Computed values

DFT-PBE gives the (110) surface of B3 AlSb (film 15.2 angstroms in thickness) (remark: doubtful: it includes the strain energy of another functional's geometry) a surface energy per unit area of 0.59 J/m2. WC gives the (100) surface of Hf2 O6 Pb1 Sr1 in I-42m (film 5.7 angstroms in thickness) (remark: doubtful: it includes the strain energy of another functional's geometry) a surface energy per unit area of 1.14 J/m2. WC predicts that the (111) surface of cubic Ag2O in Pn-3m (5.4 Å film) (remark: doubtful: it includes the strain energy of another functional's geometry) has a surface energy per unit area of 0.67 J/m2. DFT (LDA) gives the (11-20) surface of Al4 N3 P1 in P3m1 (film 6.5 angstroms in thickness) a surface energy per unit area of 1.34 J/m2. PET-MAD-S 1.6 (machine-learned potential) predicts that the (111) surface of Ag1 Al3 in Pm-3m (film 18.8 angstroms in thickness) has a surface energy per unit area of 0.85 J/m2. PET-OMAD-S (machine-learned potential) gives the (110) surface of C2 Ta1 V1 in P4/mmm (film 10.8 angstroms in thickness) a surface energy per unit area of 1.42 J/m2. DFT-r2SCAN gives the (110) surface of L10 NiCu (film 7.1 angstroms in thickness) (remark: doubtful: it includes the strain energy of another functional's geometry) a surface energy per unit area of 2.12 J/m2. DFT-PBE gives the (111) surface of PtIn2 in Fm-3m (14.7 Å film) (remark: doubtful: it includes the strain energy of another functional's geometry) a surface energy per unit area of 0.69 J/m2. DFT-PBE gives the (010) surface of N4 Nb2 Ti1 Zr1 in C2/m (film 4.7 angstroms in thickness) a surface energy per unit area of 2.49 J/m2. MACE-MPA-0 (machine-learned potential) predicts that the (11-20) surface of Al1 Cu1 in R-3m (film 6.9 angstroms in thickness) has a surface energy per unit area of 1.08 J/m2. DFT-PBEsol gives the (001) surface of Mg1 O3 Si1 in C2/m (film 22.1 angstroms in thickness) a surface energy per unit area of 1.58 J/m2. DFT-PBEsol gives the (100) surface of O6 Sn1 Sr2 Ti1 in I4/m (film 8.4 angstroms in thickness) a surface energy per unit area of 1.16 J/m2.